crystal, case, theory, remark, effective correlation energy U (charge +2) [eV], effective correlation energy U (charge +1) [eV]
an N vacancy near the interface of Si3N4 on GaN(1-100), "1.3 Å into the amorphous Si3N4 from interface 2, at a site bonded to 3 Si", HISS, one site in one model; the defect moves or rebonds away from this site; not converged with the cell's size; the same calculation in HSE06 missed its lab check, -0.16, 2.48